With r2SCAN, we obtain for tetragonal intermetallic Be3MnCoZn3 (P-4m2) a net magnetic moment of 0.44 μB/atom. Calculations on orthorhombic intermetallic Fe5Pt2Ni4Ag (Pmm2) with LDA (VWN) yield a net magnetic moment of 1.36 μB/atom. With r2SCAN, we obtain for RbNaCrO3 (Cmcm) a net magnetic moment of 0.33 μB/atom. Calculations on monoclinic beryllium copper oxide (BeCu3O4) (Cm) with PBE yield a net magnetic moment of 0.28 μB/atom. With PBEsol, we obtain for trigonal cobalt nitride (Co2N3) (P-3m1) a net magnetic moment of 0.16 μB/atom. With r2SCAN, we obtain for orthorhombic intermetallic Mn2GaAl (Pmmm) (collinear AFM, moments changing sign from one (100) plane to the next) a net magnetic moment of 0.00 μB/atom. With rSCAN, we obtain for orthorhombic cesium potassium iron arsenide (CsKFe4As4) (Cmmm) (-2.25% uniaxial deformation along [100]) a net magnetic moment of 0.57 μB/atom. With PBEsol, we obtain for L10 FePd a net magnetic moment of 1.62 μB/atom. When FePd (disordered fcc, Fm-3m) is measured, the saturation moment per atom is 1.5 μB (298 K, atomically disordered).